DFT results

[r²SCAN+rVV10] Ce-doped t-HfO₂ (P42/nmc, 12.5% Ce on cation sites), epitaxial constraint: polar phase (001), biaxial strain -2%, orientation of lowest energy for this phase, 1 SQS, Hf₂₈Ce₄O₆₄ (remark: the tetragonal cell is distorted, and is tetragonal only on average): CN_eff(Ce) = 7.4, average bond length of Ce = 2.291 angstrom, CN_eff(Hf) = 6.4, average bond length of Hf = 2.116 angstrom, CN_eff(O) = 3.3, average bond length of O = 2.136 angstrom